Simulation summary

crystal  symmetry  theory  result
BaZr2CAs2  P4/mmm  r2SCAN  volume 22.9 Å³/atom
Ga1 O6 Sr2 Ta1  I4/m  HSE06  calculated least direct gap 5.69 eV; calculated band gap with spin-orbit coupling 5.59 eV
Hf2GaAl  C2/m  r2SCAN  root-mean-square Fermi velocity 4.02 10⁵ m/s; plasma frequency along a 2.19 eV; plasma frequency along b 3.86 eV; plasma frequency along c 3.00 eV
Ac2MgSiN4  Pnma  r2SCAN+rVV10  shear modulus 56 GPa; Young's modulus 145 GPa
Ga1 Li2 O8 Rh1 Ti2  P4_32_12  HSE06  calculated band gap 3.79 eV
As3 Ba2 Ta1  Pnma  r2SCAN+rVV10  volume 31.1 Å³/atom
La1 O6 Sc1 Si1 Sr1  R3  r2SCAN  volume 11.5 Å³/atom
Bi4 Ca1 O9  P2/c  r2SCAN  net magnetic moment 0.00 μB/atom